DFT results

formula  symmetry  method  r2SCAN-calculated ε_inf
lithium niobate-type MgTiO3  -  DFT-r2SCAN  4.69
Ge2As2Se5  P-3m1, trigonal  DFT-r2SCAN  36.53
Cd3BeS4  I-42m, tetragonal  DFT-r2SCAN  5.43
double perovskite La2MgTiO6  -  DFT-r2SCAN  4.81
BaGa2As2  P2_1/c, monoclinic  DFT-r2SCAN  11.51
hexagonal Y2O2S  P-3m1, trigonal  DFT-r2SCAN  4.73
double perovskite Sr2LuNbO6  -  DFT-r2SCAN  4.33
CdZnTe2  I-42d  DFT-r2SCAN  7.70
YbBr2  Pbca  DFT-r2SCAN  4.05
Cd2ZnTe2Se  Imm2  DFT-r2SCAN  7.39
Ga7BN8  Cm, monoclinic  DFT-r2SCAN  5.44
MgCd2ZnTe4  I-4, tetragonal  DFT-r2SCAN  6.80
Ba4AgAuO6  Cmcm, orthorhombic  DFT-r2SCAN  4.96
Mg2Cd3TeS4  I-4m2, tetragonal  DFT-r2SCAN  5.18
Mg3Te2Se  Cmc2_1, orthorhombic  DFT-r2SCAN  4.78
CaGeSe2  R-3m, rhombohedral  DFT-r2SCAN  9.53
Cu2CdGeTe3S  Cm, monoclinic  DFT-r2SCAN  13.09
ordered Mg0.5Zn0.5S  P-4m2, tetragonal  DFT-r2SCAN  4.54
CaTi2SnO6  Amm2, orthorhombic  DFT-r2SCAN  5.07
PtGeS  Pca21  DFT-r2SCAN  15.63
LaAsS  Pnma, orthorhombic  DFT-r2SCAN  11.66
NbO(PO4)  P4/n  DFT-r2SCAN  3.81
Lu3TaO7  C222_1, orthorhombic  DFT-r2SCAN  4.28
K2SO3  P-3m1  DFT-r2SCAN  2.40